We ran rev-vdW-DF2 on GeTa4C4Sn (space group P3m1) (+3.38% shear strain between [11-20] and [1-100]) and found that its density of states within about 0.2 eV of the Fermi level is 0.317 states/eV per atom.